Calculated properties

DFT (r2SCAN) predicts that SrScIO6 (P-31c) has a lattice contribution to the thermal conductivity at 300 K, maximized over direction (Boltzmann equation, r2SCAN functional) of 6.25 W/mK.